DFT results

crystal, space group, case, functional, result
ordered Sn0.4Si0.6, "Cm, monoclinic", +2% (001) biaxial strain, LDA, strain energy per atom 7.509 meV per atom; mean in-plane stress σ_∥ (positive = tensile) 2.334 GPa
Au3Cu4, Imm2, +1% biaxial strain in the (001) plane, PET-OMAD-S (machine-learned potential), strain energy per atom 0.983 meV per atom; mean in-plane stress σ_∥ (positive = tensile) 1.147 GPa
ordered Si0.125Ge0.875, "Amm2, orthorhombic", +1% uniaxial strain parallel to [010], r2SCAN, strain energy per atom 0.948 meV per atom; uniaxial stress σ (positive in tension) 1.360 GPa
GeSb2SeTe3, "Cm, monoclinic", -3% (010) biaxial strain, rev-vdW-DF2, strain energy per atom 13.36 meV per atom; mean in-plane stress σ_∥ (positive = tensile) -2.522 GPa
Pb3SnSeTe3, "P4/mmm, tetragonal", -0.5% uniaxial strain parallel to [110], PET-OMAD-S (machine-learned potential), strain energy per atom 0.282 meV per atom; uniaxial stress σ (positive in tension) -0.579 GPa
In2AsP, P-4m2, -2% uniaxial strain along [001], PBE, strain energy per atom 1.531 meV per atom; uniaxial stress σ (positive in tension) -0.887 GPa
ordered Si0.5Ge0.5, "Pmma, orthorhombic", applied [010]–[100] shear of +1.8%, GFN1-xTB (tight binding), strain energy per atom 0.722 meV per atom; shear stress σ_s 0.558 GPa
Cd4Ca4As3PCl4, "P-6m2, hexagonal", "(0001) plane strained biaxially by +1%, remaining dimensions unchanged", PET-OMAD-S (machine-learned potential), strain energy per atom 2.184 meV per atom; mean in-plane stress σ_∥ (positive = tensile) 1.211 GPa
SnSSe, R3m, -1.6% uniaxial strain along [1-100], PBEsol, strain energy per atom 1.295 meV per atom; uniaxial stress σ (positive in tension) -1.025 GPa
BaAl2Si2, "Pnma, orthorhombic", -1.5% (001) biaxial strain, PET-OMAD-S (machine-learned potential), strain energy per atom 3.444 meV per atom; mean in-plane stress σ_∥ (positive = tensile) -1.639 GPa
BaNCTeCl, "P21/m, monoclinic", "(100) plane strained biaxially by +2.4%, remaining dimensions unchanged", PBE, strain energy per atom 2.981 meV per atom; mean in-plane stress σ_∥ (positive = tensile) 0.745 GPa
HfZr3O8, P-4m2, -1.5% biaxial strain in the (001) plane, PBE, strain energy per atom 9.087 meV per atom; mean in-plane stress σ_∥ (positive = tensile) -8.404 GPa